Simulation summary

At the r²SCAN level, Ce2HfB6C3 [P6/mmm] shows a heat of formation of -0.66 eV atom⁻¹.
At the r2SCAN+U+rVV10 level, orthorhombic WHI2 [Imm2] shows a heat of formation of 0.01 eV atom⁻¹.